DFT results

Formula	System	Method	Remark	Result
an extra Ar atom in amorphous WSi2	in one cell, at the most stable site, with nearby atoms Si 2.71, Si 2.84, Si 2.91, Si 2.97, Si 3.05, Si 3.07, Si 3.14, Si 3.21, Si 3.21, Si 3.25, Si 3.31, W 3.38, W 3.44, W 3.45, W 3.49, W 3.60, W 3.70, W 3.94 Å away	DFT-r2SCAN	a most stable site has a host atom moved to another place, and a lower one may have been missed; a learned potential made the glass	Bader charge of Ar -0.15 e; rough partial volume of Ar 27.7 Å³; largest displacement of a host atom (one of Si) 1.68 Å
ZrSiO4 (amorphous)	one Ar atom, static, min.-energy site, 1 cell, d(center–nearest atom) = 2.78 Å in pristine glass, min. contact d(Ar···O) = 2.94 Å	r²SCAN+rVV10	a learned potential made the glass	Bader charge of Ar -0.01 e; largest displacement of an atom of the glass 0.20 Å; strain energy of the glass 0.06 eV
Sc2O3 (amorphous)	one Ar atom, at one cell's bottleneck, in a ring of 4 Sc and 4 O atoms, centred 1.98 Å from the nearest atom of the undisturbed glass, closest contact Ar to O 2.38 Å, at the transition state	r²SCAN+rVV10	a learned potential made the glass; bonds of the glass change; a lower path may be missing	Bader charge of Ar -0.06 e; largest displacement of an atom of the glass 0.90 Å; strain energy of the glass 2.31 eV; strain energy that stays once the gas is removed 0.15 eV